Calculated properties

Crystal  Space group  Theory  Result
CsPt2Sn2  P-3m1  DFT (r2SCAN)  formation energy -0.35 eV per atom
GaAs + 40% GaP (dopant: C at 10^17.15/cm³, growth conditions: 600 °C and anion share 0.7)  -  Ours   (r2SCAN)  log10 of the holes per cm³ 17.12; log10 of the compensating charge per cm³ 13.87; supersaturation 1.34 eV